Simulation summary

r2SCAN+U run on Ca₈Ni₁₅AlO₂₄(O₂)₈ (Pm, no. 6) finished: shear modulus μ = 39 GPa, Young's modulus (Y) = 105 GPa
G0W0@r2SCAN run on defect chalcopyrite CdGa2Se4 (I-4), start: r²SCAN finished: minimum direct gap from r²SCAN-based G₀W₀ = 2.80 eV, energy of the minimum direct gap above E_g in r²SCAN-based G₀W₀ = 0.00 eV; vs experiment: smallest direct gap 2.32 eV (thiogallate, 300 K, allowed transition, optical)
r2SCAN+U run on Ba₃NiTa₂O₉ (barium nickel tantalate) (P-3m1, no. 164) finished: incompressibility = 154 GPa
r²SCAN run on Ra₂BaLaPd₄ (Pm, no. 6) finished: incompressibility = 36 GPa
r²SCAN run on Zr₃In₂N₂(0001) surface (R-3m, no. 166) (remark: on (0001), next to In) finished: dissociative adsorption barrier of gas-phase H₂ (r2SCAN) = 1.09 eV, r2SCAN transition-state energy for H₂ dissociation = 1.09 eV, final-state energy for H₂ dissociation onto adjacent sites (r2SCAN) = 0.27 eV
the study of adsorption in HSE06+D4 (starting from r2SCAN's structures) run on Nb₂MoBC₂(010) surface (Cmcm, no. 63) finished: H adsorption energy (HSE06+D4) = 0.06 eV
HSE06 run on TaNiAl (F-43m, no. 216) finished: calculated smallest direct gap = 0.21 eV, calculated fundamental gap including spin–orbit effects = 0.09 eV
r²SCAN run on SrZrTeO₆ (P312, no. 149) finished: shear modulus μ = 44 GPa, Young's modulus (Y) = 114 GPa
r2SCAN+rVV10 run on La₄YON₄ (R-3m, no. 166) finished: calculated energy band gap = 0.0 eV
r²SCAN run on RbIn₃Ga₂O₈ (R-3m, no. 166) finished: calculated smallest direct gap = 2.33 eV
r²SCAN run on Zn6Sc5N9 (R-3m), neutral N vacancy, N-rich finished: formation energy E_f = 0.5 eV
r²SCAN run on CsTi₆W₆N₁₅ (P-31m, no. 162) finished: shear modulus μ = 56 GPa, Young's modulus (Y) = 148 GPa
HSE06+D3 run on Pb₃CdBr₈ (P6₃mc, no. 186) finished: formation energy per atom = -0.9 eV per atom
r2SCAN+D4 run on Zr₂GeTe₂(0001) surface (P-3c1, no. 165) finished: γ_surf = 0.1 J m-2
HSE06 run on B₁₁C₁₂N₉ (Fmm2, no. 42) finished: calculated smallest direct gap = 1.78 eV
r²SCAN run on ReRhIr₂ (Cmcm, no. 63) finished: volume = 14 Å³/atom